Computed values

epsilon-Ag3Sn by HSE06 => computed VBM–CBM gap 0.00 eV; vs experiment: band gap 0 eV (a metal, no gap)